First-principles data

one F atom replacing one O atom in a-InGaZnO4, at an O site originally bonded to Ga at 1.92 Å, Zn at 2.00 Å, Ga at 2.11 Å, In at 2.25 Å / HSE06 (relaxed in HSE06) (remark: a learned potential made the glass; not checked against measurements; one site in one model) / transition level below conduction band (+1/-1) -0.70 eV
methylated amorphous SiO2 with 2.8 × 10¹⁴ Si-CH3/cm² and 1.4 × 10¹⁴ OH/cm² (SiOCH model), N,N-dimethylaniline adsorbed, cell footprint 1.45 nm² / rev-vdW-DF2//r2SCAN+rVV10 (remark: not checked against measurements; one patch of a glass that a learned potential made; the slab may have a lower form) / molecular adsorption energy (negative if bound) -0.84 eV